DFT results

Within one-shot HSE06 on r2SCAN+rVV10 orbitals and geometries, an unsupported 6-cation-layer (010) slab cleaved from ferroelectric o-HfO₂ (Pca21) (polar axis c, 2×1 cell, bare, doped with 1 Al for Hf and 1 interstitial H per 53 Å² cell, dopants in the outermost cation layer at the face with the higher vacuum level before doping) (remark: not checked against measurements) is found to have an Al solution energy with α-Al2O3 and H₂O as reactants and monoclinic HfO₂ as product of -1.003 eV per Al.
Within r2SCAN on r2SCAN+rVV10 geometries, an m-ZrO₂ (1̄11) slab in vacuum (P21/c, 6 cation layers) (2 H₂O per face per 44 Å² cell, 2 Al_Zr and 1 O vacancy, dopants in the central layers) (remark: not checked against measurements) is found to have a reaction energy for Al doping from corundum with monoclinic ZrO₂ as the by-product of 1.454 eV per Al.